DFT results

Q: What does DFT (r2SCAN) give for hexagonal strontium zinc germanide SrZnGe [P63/mmc, #194]?
A: The shear modulus G is 41.3 GPa, the elastic modulus is 97.8 GPa, the Poisson ratio (ν) is 0.18, the density is 5.11 g/cm³, the bulk modulus under hydrostatic loading is 49.7 GPa and the elastic anisotropy index Aᵁ is 0.43.

Q: What does DFT (r2SCAN) give for tetragonal Zr2Cu2Si2AsP [P4mm, #99]?
A: The electric field gradient Vzz at Cu is 1.54 ×10²¹ V/m², the asymmetry parameter of the electric field gradient at Cu is 0.69, the magnitude of the Cu quadrupole coupling constant is 8.17 MHz, the highest Cu NQR frequency is 4.40 MHz, the electric field gradient Vzz at Si is -5.24 ×10²¹ V/m² and the asymmetry parameter of the electric field gradient at Si is 0.01.

Q: What does r²SCAN+rVV10 give for monoclinic cesium strontium copper bromide CsSrCuBr4 [P21/m, #11]?
A: The electric field gradient Vzz at Cs is -4.71 ×10²¹ V/m², the asymmetry parameter of the electric field gradient at Cs is 0.45, the magnitude of the Cs quadrupole coupling constant is 0.391 MHz, the highest Cs NQR frequency is 0.082 MHz, the electric field gradient Vzz at Sr is -4.25 ×10²¹ V/m² and the asymmetry parameter of the electric field gradient at Sr is 0.84.

Task: estimate the DFT (r2SCAN) result for monoclinic cerium neptunium hafnium nitride Ce2NpHfN6 [P21/c, #14].
Answer: Np 5f electron count per atom (filled states) 3.8, neptunium 5f band centre (filled states only, valence band top at zero) -1.22 eV, Hf 5d electron count per atom (filled states) 2.0, hafnium 5d band centre (filled states only, valence band top at zero) -3.01 eV, N 2p electron count per atom (filled states) 3.8 and nitrogen 2p band centre (filled states only, valence band top at zero) -2.18 eV

Q: What does DFT (r2SCAN) give for trigonal Zr-Rh-Au compound Zr2Rh3Au [P-3m1, #164]?
A: The average Bader volume per Zr atom is 12.5 Å^3, the average Bader volume per Rh atom is 18.4 Å^3 and the average Bader volume per Au atom is 19.6 Å^3.

Task: estimate the DFT (r2SCAN) result for tetragonal scandium rhodium platinum silicide Sc2RhPt3Si4 [P-4m2, #115].
Answer: ρλ along the worst axis 14.9 ×10⁻¹⁶ Ω m²

Q: What does r²SCAN+U give for monoclinic scandium vanadium oxide ScV2O6 [Cm, #8]?
A: The Bader partial charge averaged over Sc sites is 2.18 e, the Bader partial charge averaged over V sites is 2.25 e and the Bader partial charge averaged over O sites is -1.11 e.

Task: estimate the r²SCAN+rVV10 result for monoclinic barium gold oxide Ba3AuO [C2/m, #12].
Answer: Ba 5p electron count per atom (filled states) 5.9, occupied Ba 5p band centre relative to EF -14.20 eV, Au 5d electron count per atom (filled states) 9.8, occupied Au 5d band centre relative to EF -4.50 eV, O 2p electron count per atom (filled states) 5.3 and occupied O 2p band centre relative to EF -3.88 eV